First-principles data

r2SCAN+rVV10 predicts that an unsupported 4-cation-layer (011) slab cleaved from ferroelectric o-Hf<sub>0.5</sub>Zr<sub>0.5</sub>O<sub>2</sub> (Pca21) (P ∥ c, alternating Hf/Zr planes, 1 × (OH⁻ on the P+ face, H⁺ on the P− face) adsorbed per 37 Å²) (remark: not checked against measurements; the bare film is only metastable; sensitive to the arrangement of H) has a Δ(E<sub>vac</sub> − E<sub>VBM</sub>) relative to the bare film (bulk VBM, mean of the two faces) of 0.20 eV. HSE06 on r2SCAN+rVV10 geometries gives an unsupported 8-cation-layer (101) slab cleaved from ferroelectric o-HfO<sub>2</sub> (Pca21) (polar c axis, 3 NH substituting for O per face in a 36 Å² surface cell) (remark: not checked against measurements; the bare film is only metastable; it may have no barrier to the lower form; sensitive to the arrangement of H; only metastable) a Δ(E<sub>vac</sub> − E<sub>VBM</sub>) relative to the bare film (bulk VBM, mean of the two faces) of -0.92 eV.